Calculated properties

With WC, we obtain for Cu2KSe2 (space group I4/mmm) an average DOS within approximately ±0.2 eV of the Fermi level of 0.506 states/eV per atom.